| compound | symmetry | theory | heat of formation [eV per atom] | experiment |
|---|---|---|---|---|
| Fe2OS2Sr | Pmmn, #59 | r2SCAN meta-GGA | -1.49 | - |
| Co3Fe8O16Zn | P-4m2, #115 | r2SCAN+U | -1.62 | - |
| CaMg2Sb2 | P-3m1, #164 | HSE06 hybrid DFT | -0.85 | - |
| In7GeIrO8 | F-43m | r2SCAN+rVV10 | -1.57 | - |
| SrCa2Si6 | C2/m | r2SCAN meta-GGA | -0.41 | - |
| AsSr2 | I4/mmm, #139 | r2SCAN+rVV10 | -1.06 | - |
| CoGa6In2 | Fm-3m, #225 | r2SCAN meta-GGA | 0.07 | - |
| Zr6N5 | C2/m | r2SCAN meta-GGA | -1.77 | - |
| Cu6S8SnW | F-43m, #216 | r2SCAN meta-GGA | -0.49 | - |
| LaO6RuSb | P312, #149 | r2SCAN meta-GGA | -2.08 | - |
| MgNa6O4 | P6_3mc, #186 | r2SCAN+rVV10 | -1.67 | - |
| Pb7Bi4Se13 | C2/m | r2SCAN+rVV10 | -0.57 | - |
| B2LuMn3 | P6/mmm, #191 | r2SCAN meta-GGA | -0.34 | - |
| Nb5C4 | C2/m | r2SCAN meta-GGA | -0.67 | - |
| GaLuO3 | P6_3cm, #185 | HSE06 hybrid DFT | -2.83 | - |
| BaCu2O2 | I4_1/amd, #141 | r2SCAN+U+rVV10 | -1.58 | - |
| hexagonal O3TiZn | - | r2SCANh | -2.69 | formation enthalpy -309.1 kcal/mol (298 K) |
| Sc5Ga2O2 | Imma | r2SCAN meta-GGA | -1.73 | - |
| ScBO2Se | Cmc21 | r2SCAN+rVV10 | -2.55 | - |
| Mo5Nb | Cmmm, #65 | r2SCAN+rVV10 | -0.06 | - |
| BCLi | P6_3/mmc, #194 | optB86b-vdW | -0.43 | - |
| Sr4Pt3Ag | Pmm2 | r2SCAN meta-GGA | -0.75 | - |
| PrMg5Hg2 | Immm | r2SCAN meta-GGA | -0.28 | - |
| Ce4Ge5Si2 | Cm | r2SCAN meta-GGA | -0.73 | - |